formula & symmetry & system & method & remark & result \\
\hline
ordered TiS1.5Te0.5 & #31 & - & rVV10 & - & formation energy per atom -1.25 eV/atom \\
infinite-layer SrCuO2 & - & - & r2SCAN meta-GGA & - & stiffness matrix element C13 48.35 GPa; stiffness matrix element C33 180.5 GPa; stiffness matrix element C44 55.37 GPa; ν_VRH 0.251; isotropic aggregate VP 6.222 km/s; polycrystalline transverse sound velocity 3.588 km/s \\
ScInTeS5 & #1 & - & DD-RSH-CAM+SOC & - & calculated direct gap Eg,dir 2.865 eV \\
BaMgAl & I4/mmm & +1% uniaxial strain along [110] & r2SCAN meta-GGA & - & mean density of states in a window of roughly ±0.2 eV centred on EF 0.643 states/eV per atom; total energy per atom referenced to zero strain 0.533 meV per atom; stress along the uniaxial loading direction (positive for tension) 0.473 GPa \\
Fr4Na4Te3Se & I4mm & +3% uniaxial strain along [110] & HSE06 hybrid DFT & - & calculated E_gap 2.36 eV \\
ordered AlP0.75As0.25 & #115 & - & DFT (PBEsol) & - & stiffness matrix element C13 63.26 GPa; stiffness matrix element C33 122.1 GPa; stiffness matrix element C44 56.79 GPa; ν_VRH 0.276; Vickers hardness (empirical model) 6.621 GPa; isotropic aggregate VP 7.225 km/s \\
BaCa2Br6 & #162 & - & HSE06+BSE & - & real part of the complex refractive index at 589 nm with excitonic effects 1.913 \\
GaSeF & #11 & - & r2SCAN+D3(BJ) & - & electron effective mass m* 0.38 m0 \\
LaSn & #63 & - & SG4 & without LO-TO splitting & ω_max(Γ) 149 cm-1 \\
InAlN2 & R3m & - & HSE06 hybrid DFT & - & density 5.480 g/cm3; average nearest-neighbor distance ⟨dNN⟩ 1.967 angstrom; lattice parameter a 3.299 angstrom; c-axis lattice parameter 32.75 angstrom; mean N-site bond distance (CN = 4) 2.033 angstrom \\
BaAl2SiSe6 & #1 & - & r2SCAN meta-GGA & - & atomic volume 26.9 Å³ per atom \\
LuScNb2O8 & #119 & - & DFT (PBEsol) & - & hole eff. mass (directional harmonic avg.) 1.388 m0 \\
BaBi2S2O4 & C2 & - & SevenNet-0 (machine-learned potential) & - & formation energy per atom -1.02 eV/atom \\
Rb2SCl6 & #225 & - & PBEsol+D3(BJ) & - & static relative permittivity 8.1 \\
Hf2Ru3Sn & #164 & - & r2SCAN meta-GGA & - & calculated E_gap 0.45 eV \\
CdAgCu & #107 & - & HSE06 hybrid DFT & - & mean density of states in a window of roughly ±0.2 eV centred on EF 0.239 states/eV per atom \\